DFT results

gas-phase negative ion formation via e⁻ + IrCl₃ → IrCl₂⁻ + Cl; B2GP-PLYP-D3(BJ)//ωB97X-D3(BJ) (remark: not checked against measurements); E_th (thermochemical, 0 K): -0.57 eV
gas-phase dissociative electron attachment e⁻ + Nb(NtBu)Br3 → Nb(NtBu)Br2 + Br⁻; PBE0-D3(BJ)//ωB97X-D3(BJ) (remark: not checked against measurements); E_th (thermochemical, 0 K): 0.67 eV
gas-phase dissociative electron attachment e⁻ + SnMe(NH2)3 → SnMe(NH2)2⁻ + NH2; ωB97M-V//ωB97X-D3(BJ) (remark: not checked against measurements); E_th (thermochemical, 0 K): 1.37 eV
gas-phase dissociative ionization e⁻ + SnMe2Et → SnMe2 + C2H5⁺ + 2 e⁻; CCSD(T)//ωB97X-D3(BJ) (remark: not checked against measurements); E_th (thermochemical, 0 K): 9.58 eV
the gas-phase dissociative electron attachment e⁻ + HfI(NMe2)3 → Hf(NMe2)3⁻ + I; B2GP-PLYP-D3(BJ)//ωB97X-D3(BJ) (remark: not checked against measurements); E_th (thermochemical, 0 K): 4.22 eV
gas-phase dissociative ionization e⁻ + Rh(MeCp)(cod) → Rh(cod) + MeCp⁺ + 2 e⁻, cod: 1,5-cyclooctadiene; PBE0-D3(BJ)//ωB97X-D3(BJ) (remark: not checked against measurements; a ground state's spin is unsure); E_th (thermochemical, 0 K): 11.74 eV
gas-phase negative ion formation via e⁻ + GeH₂(CF₃) → GeH(CF₃)⁻ + H; CCSD(T)//ωB97X-D3(BJ) (remark: not checked against measurements); E_th (thermochemical, 0 K): 0.58 eV
gas-phase ion-pair formation e⁻ + SnMe2F → SnMeF⁺ + CH3⁻ + e⁻; CCSD(T)//ωB97X-D3(BJ) (remark: not checked against measurements); E_th (thermochemical, 0 K): 9.94 eV
electron-impact ion-pair formation from gas-phase HNiPr₂ giving rearranged (CH₃)₂CHNHCH(CH₂)CH₃⁺ and H⁻, parent molecule: diisopropylamine; CCSD(T)//ωB97X-D3(BJ) (remark: not checked against measurements); E_th (thermochemical, 0 K): 7.94 eV
electron-impact ion-pair formation from gas-phase C₂H₅ giving rearranged CH₃CH⁺ and H⁻, parent molecule: ethyl radical; B2GP-PLYP-D3(BJ)//ωB97X-D3(BJ) (remark: not checked against measurements); E_th (thermochemical, 0 K): 11.29 eV
gas-phase ion-pair formation e⁻ + Ru(EtCp)(CO) → Ru(CO)⁺ + EtCp⁻ + e⁻; PBE0-D3(BJ)//ωB97X-D3(BJ) (remark: not checked against measurements); E_th (thermochemical, 0 K): 9.46 eV
gas-phase dissociative ionization e⁻ + 1-C4F8 → CF3CF2CFCF⁺ (rearranged) + F + 2 e⁻, parent molecule: octafluoro-1-butene; PBE0-D3(BJ)//ωB97X-D3(BJ); E_th (thermochemical, 0 K): 12.73 eV
the gas-phase dissociative electron attachment e⁻ + RuH(PF3)4 → Ru(PF3)4 + H⁻; ωB97M-V//ωB97X-D3(BJ) (remark: not checked against measurements); E_th (thermochemical, 0 K): 2.03 eV
reaction MoFCl₄(g) + e⁻ → MoFCl₃⁺(g) + Cl(g) + 2e⁻; r2SCAN-D4//ωB97X-D3(BJ) (remark: not checked against measurements); E_th (thermochemical, 0 K): 11.11 eV
process e⁻ + Sc(OH)₂ → Sc(OH)⁻ + OH (DEA, gas phase); r2SCAN-D4//ωB97X-D3(BJ) (remark: not checked against measurements); E_th (thermochemical, 0 K): 4.68 eV
the gas-phase dissociative ionization e⁻ + GaCl(NEtMe) → GaCl⁺ + NEtMe + 2 e⁻; B2GP-PLYP-D3(BJ)//ωB97X-D3(BJ) (remark: not checked against measurements); E_th (thermochemical, 0 K): 10.75 eV